Simulation summary

PBEsol ΔSCF on r2SCAN geometries run on C (Fd-3m), O on C's site next to S on C's site, charge +2, atom: S with 3 C at 1.68 Å and 1 O at 2.17 Å, part of the defect (remark: such values missed their lab check, which had only other elements; one k-point can split like atoms by about 0.3 eV) finished: S 2p core-level shift with respect to S_C in the +2 charge state = -2.59 eV
PBEsol ΔSCF on r2SCAN geometries run on monoclinic zirconia, pair made of the O vacancy and a substitutional Ti impurity at the Zr site, charge +2, on the O site with 3 Zr at 2.05 to 2.16 Å, atom: Zr with 6 O at 2.04 to 2.23 Å, 2.3 Å from the defect (remark: such values missed their lab check, which had only other elements) finished: Zr 3d core-level shift relative to the perfect crystal = 0.44 eV
r2SCAN+rVV10 run on perovskite BaTiO3 with 2 Bi for Ba and 2 Sc for Ti in 8 formula units, one quasi-random cell, stress-free, space group Cm, pseudocubic axes a ≤ b ≤ c (remark: not checked against measurements) finished: a-axis length = 3.989 Å, b lattice parameter = 3.989 Å, cell length c = 4.155 Å, V/Z = 66.13 Å3, average bond angle at anions shared by neighboring octahedra = 169.8 deg, maximum absolute deviation of the lattice angles α, β, γ from 90° = 0.3 deg
r2SCAN on r2SCAN+rVV10 geometries run on GeSe2 with an amorphous structure, reaction Se-Se + CH3OH → Se-OCH3 + H-Se of one molecule with one Se-Se bond, at the bond giving the lowest saddle point located (remark: barely checked against measurements; a learned potential made the glass; probably about 0.2 eV too low, to judge by coupled cluster on molecules; a higher saddle may lie on the way) finished: activation energy relative to the molecule's lowest-energy state next to the bond = 1.70 eV
r²SCAN run on Zn4SeS3 (P-43m), Cl on S's site, an ordered alloy finished: chlorine Bader net charge at a total defect charge of +1 = -0.66 e, chlorine Bader net charge at a total defect charge of -1 = -0.69 e
HSE run on MgO (Fm-3m), Ga on Mg's site next to interstitial H, charge +1, spin 1/2, about C4v symmetry, nucleus: O with 5 Mg at 2.11 to 2.20 Å and 1 Ga at 2.12 Å, 2.56 Å from the atom with the most spin, mean of 4 alike (remark: this charge is never the stable one) finished: ¹⁷O A_iso = -78.5 MHz, ¹⁷O anisotropic HFCC A_aniso (A∥ = A_iso + 2A_aniso) = -12.3 MHz, electric quadrupole interaction constant eQV_zz/h of O-17 = -1.84 MHz, asymmetry parameter η = 0.29, atomic spin population (Voronoi partitioning) = 0.076 electrons, atomic s spin population ρs (PAW sphere) = 0.009 electrons
RPBE on rescaled rev-vdW-DF2 geometries run on single In-for-Ti substitution 0.4 Å under the mixed Si–Ti termination of TiSi(210), axes labelled so that b < c < a (remark: the same calculation in rev-vdW-DF2 missed its lab check on pure metals) finished: substitutional incorporation energy (In source: gaseous InH3 minus 3/2 H2, Ti sink: crystalline Ti) = -0.07 eV, segregation energy E_seg with respect to the same type of site at a depth of 5.1 Å (negative if this site is favoured) = -2.38 eV
PBEsol + Landauer transport run on B solutes at the coherent Σ3 (112) twin, tilt axis [1-10], in bcc W, interstitial dopant, areal concentration 2.71×10¹⁸ m⁻² (remark: the same calculation in r2SCAN missed its lab check on pure metals' clean boundaries; may not be converged) finished: excess specific resistance relative to the clean boundary = 0.164 fΩ m², ASR (area-specific resistance) = 1.13 fΩ m², average reflection probability R = 50.9 %, specific Landauer conductance (per unit area) = 0.4517 ×10¹⁵ S/m²